DFT results

r2SCAN run on AcPtSb (P63/mmc) finished: density ρ = 10.99 g/cm³, energy relative to competing phases = -113 meV per atom, cohesive energy (E_coh) = 5.24 eV/atom, electronic density of states at the Fermi level N(E_F) = 0.20 per eV per atom
r2SCAN+U run on FeTi4Ge2TaO16 (C2/m) finished: density ρ = 5.55 g/cm³, energy relative to competing phases = 20 meV per atom
PBEsol run on NiS (P2_13) finished: density ρ = 5.20 g/cm³, energy relative to competing phases = 61 meV per atom, electronic density of states at the Fermi level N(E_F) = 1.00 per eV per atom; vs observed: NiS (millerite, R3m): density = 5.4 g/cm³ (specific gravity of mineral)
r2SCAN run on Ni3SiO5 (C2/m) finished: density ρ = 5.59 g/cm³, energy relative to competing phases = 89 meV per atom, cohesive energy (E_coh) = 5.34 eV/atom
r2SCAN run on VMn5Al2Si10 (C2) finished: density ρ = 5.17 g/cm³, cohesive energy (E_coh) = 4.39 eV/atom
r2SCAN run on ordered Cd0.5Zn0.5I2 (P-43n) finished: density ρ = 3.57 g/cm³, energy relative to competing phases = 18 meV per atom, cohesive energy (E_coh) = 1.96 eV/atom
r2SCAN run on MgRhAl4 (Pmma) finished: density ρ = 3.81 g/cm³, energy relative to competing phases = 17 meV per atom, cohesive energy (E_coh) = 4.05 eV/atom, electronic density of states at the Fermi level N(E_F) = 0.24 per eV per atom
r2SCAN run on InMo2Se4 (R-3m) finished: density ρ = 6.60 g/cm³, energy relative to competing phases = 76 meV per atom, cohesive energy (E_coh) = 4.00 eV/atom, electronic density of states at the Fermi level N(E_F) = 0.44 per eV per atom
r2SCAN run on MgScN2 (R-3m) finished: density ρ = 3.66 g/cm³, energy relative to competing phases = 287 meV per atom, cohesive energy (E_coh) = 5.02 eV/atom, electronic density of states at the Fermi level N(E_F) = 0.56 per eV per atom
r2SCAN run on Zr2CN (R-3m) finished: density ρ = 6.88 g/cm³, energy relative to competing phases = 7 meV per atom, cohesive energy (E_coh) = 7.46 eV/atom, electronic density of states at the Fermi level N(E_F) = 0.25 per eV per atom
r2SCAN+D4 run on Nb3I8 (P3m1) finished: density ρ = 5.83 g/cm³, energy relative to competing phases = 8 meV per atom; vs observed: Nb3I8 (β, R-3m): density = 6.171 g/cm³ (X-ray density)
r2SCAN run on CdInSbTe (R3m) finished: density ρ = 5.61 g/cm³, energy relative to competing phases = 18 meV per atom, cohesive energy (E_coh) = 2.46 eV/atom